Calculations on N at the asymmetric 52.2° grain boundary (3 -4 0)/(2 -11 10) (Σ75) in fcc Cu (lowest arrangement found, 2.09 solute atoms per nm²) with RPBE (remark: not checked against measurements) yield a segregation energy from its most stable site in bulk Cu, mean per solute atom (negative if bound) of -0.58 eV.